Calculated properties

compound & symmetry & case & method & mean Hubbard parameter U from linear-response calculations [eV] & average metal–ligand intersite Hubbard V from linear response [eV] & d-orbital contribution to the valence band maximum from PBEsol+U+V [%] \\
\hline
Co2 Li3 O11 P3 & P1 & element: Co & PBEsol+U+V & 7.92 & 1.20 & 5 \\
Mn2 O3 & C2/c & element: Mn & PBEsol+U+V & 7.50 & 1.09 & 22 \\
Ni1 O4 P1 Tl1 & Pna2_1 & element: Ni & PBEsol+U+V & 8.03 & 0.96 & 3 \\
Ir1 K1 Na1 O4 & C2/c & element: Ir & PBEsol+U+V & 4.54 & 1.05 & 22 \\
Fe1 O2 Rb3 & P4_2/mnm & element: Fe & PBEsol+U+V & 8.11 & 1.05 & 26 \\
As1 F4 Fe2 Y1 & C2/m & element: Fe & PBEsol+U+V & 6.36 & 0.66 & 42 \\
Co1 Fe1 O5 P1 & C2/c & element: Co & PBEsol+U+V & 7.99 & 1.10 & 14 \\
Cu1 Fe1 O6 Sm2 & P2_1/c & element: Fe & PBEsol+U+V & 6.68 & 1.05 & 13 \\
Br6 Cs7 I5 V2 & C2/m & element: V & PBEsol+U+V & 4.96 & 0.05 & 0.0 \\
Fe3S4 & I-42m & element: Fe & PBEsol+U+V & 6.02 & 0.63 & 13 \\
NiAuF6 & R-3 & element: Ni & PBEsol+U+V & 9.45 & 1.43 & 29 \\
Ca4FeO5 & C2/m & element: Fe & PBEsol+U+V & 6.58 & 0.71 & 18 \\
LiFeF6 & R-3 & element: Fe & PBEsol+U+V & 5.28 & 0.68 & 1 \\
orthorhombic LaFeO3 & Pnma & element: Fe & PBEsol+U+V & 6.18 & 0.93 & 12 \\
Cu2 La1 O4 & C2/c & element: Cu & PBEsol+U+V & 10.97 & 1.19 & 13 \\
Bi1 Fe1 O3 & P4mm & element: Fe & PBEsol+U+V & 6.15 & 1.14 & 11 \\